Q: What does DFT (PBEsol) give for Sc segregated at the Σ5 (310)[001] symmetric tilt grain boundary in fcc Cu (solute coverage of one atom per 0.81 nm²) (remark: only its sign in r2SCAN was checked against measurements)?
A: The Δ(2γ_int) per solute atom in the Rice-Wang model, solute at its most stable site on either fracture surface (negative = embrittling) is 0.73 eV.

Task: estimate the DFT (PBEsol) result for carbon at the Σ19 (116)[1-10] symmetric tilt boundary of body-centered cubic Mo (solute coverage of one atom per 0.61 nm²) (remark: only its sign in r2SCAN was checked against measurements).
Answer: Δ(2γ_int) per solute atom in the Rice-Wang model, solute at its most stable site on either fracture surface (negative = embrittling) -0.05 eV